DFT results

| Crystal | System | Functional | Remark | G_ads (harmonic), 10 Pa, 200 °C [eV] | G_ads (harmonic), 10 Pa, 300 °C [eV] | G_ads (harmonic), 10 Pa, 400 °C [eV] |
|---|---|---|---|---|---|---|
| CH2NH on Al/Cu-terminated θ-CuAl2(101) | - | r2SCAN+rVV10//rev-vdW-DF2 | the same calculation in rev-vdW-DF2 missed its lab check on binding energies | -0.52 | -0.25 | 0.02 |
| CO* on Al/Ru-terminated RuAl(110) | - | r2SCAN+rVV10//rev-vdW-DF2 | the same calculation in rev-vdW-DF2 missed its lab check on binding energies; the slab's lower magnetic state isn't used | -1.28 | -1.05 | -0.83 |
| Al(C2H5)2(acac) adsorbed on Al/Cu-terminated η2-CuAl(001) (axes b < c < a) | acac: acetylacetonate | r2SCAN+rVV10//rev-vdW-DF2 | the same calculation in rev-vdW-DF2 missed its lab check on binding energies | -0.82 | -0.48 | -0.14 |
| Ni(EtCp)2 adsorbed on Al-terminated Ni2Al3(10-11) | - | rev-vdW-DF2 | this method missed its lab check on binding energies | -0.52 | -0.19 | 0.14 |